Computed values

Ag₃Br₅Na₂ (C2/m, no. 12); DFT (r2SCAN); reciprocal of the direction-averaged inverse hole effective mass: 0.911 m₀
Ca4SeS5 (Cm); DFT (r2SCAN); reciprocal of the direction-averaged inverse hole effective mass: 0.474 m₀
BiSbTe5 (Cm); r2SCAN+D3(BJ); reciprocal of the direction-averaged inverse hole effective mass: 0.587 m₀; Hill-averaged shear modulus GH: 7.53 GPa; VRH Young's modulus: 18.46 GPa; frequency of the highest optical mode at Γ in the computed cell: 176.6 1/cm; Poisson's ratio νH in the Hill approximation: 0.225
C₂GeMg₃N₆ (C2/m, no. 12); DFT (r2SCAN); reciprocal of the direction-averaged inverse hole effective mass: 1.084 m₀
Zn2PbGeP4 (I-4); hybrid DFT (HSE06); reciprocal of the direction-averaged inverse hole effective mass: 0.179 m₀; ΔH_mix relative to ZnGeP₂ (I4̄2d) and ZnPbP₂ (I4̄2d): 10.61 meV/atom
Al₄AsBi₂Sb (I4̄, no. 82); DFT (r2SCAN); reciprocal of the direction-averaged inverse hole effective mass: 0.158 m₀
Mg3Zn4S5Se2 (R3m); mBJ; reciprocal of the direction-averaged inverse hole effective mass: 0.899 m₀
Mg2CdZnO4 (I-42m); r2SCAN+D3(BJ); reciprocal of the direction-averaged inverse hole effective mass: 0.854 m₀
AuCsSeTe₂ (C2/c, no. 15); EV93; reciprocal of the direction-averaged inverse hole effective mass: 0.850 m₀
Cd₃GeI₈ (R3̄m, no. 166); TPSS; reciprocal of the direction-averaged inverse hole effective mass: 1.091 m₀
Mg4As2O (I4/mmm); DFT (LDA) (remark: doubtful); reciprocal of the direction-averaged inverse hole effective mass: 0.354 m₀
AsCsO₃ (Pmmn, no. 59); DFT (r2SCAN) (remark: doubtful); reciprocal of the direction-averaged inverse hole effective mass: 3.447 m₀